| Formula | Space group | Case | Method | Result |
|---|---|---|---|---|
| MnS | I-4m2 | -1.5% biaxial strain in the (001) plane | DFT (PBE) | magnetic moment 0.00 μB per atom |
| Ga2AlPAs2 | I-4m2 | +1.5% uniaxial strain along [100], other dimensions held | PBE0@PBE | calculated smallest direct gap 2.601 eV |